First-principles data

r2SCAN predicts that Y3Rh2Ga4 (C2/m) has an average QTAIM charge of Y of 1.68 e, an average QTAIM charge of Rh of -1.48 e and an average QTAIM charge of Ga of -0.53 e.
r2SCAN gives NaSr2IO6 (P21/c, monoclinic) an average QTAIM charge of Na of 0.88 e, an average QTAIM charge of Sr of 1.65 e, an average QTAIM charge of I of 3.64 e and an average QTAIM charge of O of -1.30 e.
r2SCAN predicts that LiAgZrSe3 (P21/m, monoclinic) has an average QTAIM charge of Li of 0.91 e, an average QTAIM charge of Ag of 0.21 e, an average QTAIM charge of Zr of 2.03 e and an average QTAIM charge of Se of -1.05 e.
r2SCAN gives CoPd7 (I4/mmm, tetragonal) an average QTAIM charge of Co of 0.62 e and an average QTAIM charge of Pd of -0.09 e.
r2SCAN+rVV10 gives Rb2MoS3 (P-1) an average QTAIM charge of Rb of 0.83 e, an average QTAIM charge of Mo of 1.34 e and an average QTAIM charge of S of -1.00 e.
r2SCAN gives RbRhUS3 (Cmcm) an average QTAIM charge of Rb of 0.83 e, an average QTAIM charge of Rh of 0.05 e, an average QTAIM charge of U of 1.99 e and an average QTAIM charge of S of -0.96 e.
r2SCAN+rVV10 predicts that CsPaSb2 (R-3m, rhombohedral) has an average QTAIM charge of Cs of 0.72 e, an average QTAIM charge of Pa of 1.68 e and an average QTAIM charge of Sb of -1.20 e.
r2SCAN+rVV10 gives K3Na3SrI8 (R-3m, rhombohedral) an average QTAIM charge of K of 0.82 e, an average QTAIM charge of Na of 0.87 e, an average QTAIM charge of Sr of 1.54 e and an average QTAIM charge of I of -0.83 e.